Calculated properties

Calculations on cubic V6GaSb (Pm-3, #200) (at the lattice parameters of V6SnSb) with r2SCAN+SOC yield a density of states within about 0.2 eV of the Fermi energy of 1.494 states/eV per atom.
Calculations on rhombohedral ordered CaTe0.25Se0.75 (R-3m, #166) with RS-DDH yield a computed lowest direct band-gap energy E_dir of 3.509 eV.
With DFT-HSE06, we obtain for cubic BaCd4La (F-43m, #216) (at the lattice parameters of BaMg4La) a computed E_gap of 0.0 eV.
Calculations on orthorhombic aluminum oxide (Pnma, #62) with DFT-r2SCAN (remark: doubtful: the cells may differ in a second way, such as a distortion that only some of them made, so their differences needn't come from the stated change) yield a static dielectric constant κ of 6. In the lab, Al2O3 (R-3c) shows a static permittivity of 9 (substrate ceramic, at 1 MHz).
With PBEsol+D3, we obtain for fluorite-type silicon dioxide (Fm-3m, #225) a ΔE (vs. P41212 phase) of 909.3 meV/atom.
With SOGGA, we obtain for rhombohedral Na2ScO6I (R-3, #148) (remark: without LO-TO splitting) a highest optical phonon frequency at Γ of 802 cm^-1.
With rVV10, we obtain for trigonal TiSn3S6Te2 (P3m1, #156) (ε_[11-20] = -1.5%, uniaxial) a volume of 25 Å³ per atom.
Calculations on orthorhombic In2AlP3 (Imm2, #44) with DFT-HSE06 yield a computed lowest direct band-gap energy E_dir of 2.135 eV.